First-principles data

Ni(O$_2$)F (C222$_1$), at 300 K; r²SCAN+U; frequency below which heat is carried in 100 nm grains (50%) 86 cm-1; frequency below which heat is carried in 100 nm grains (90%) 261 cm-1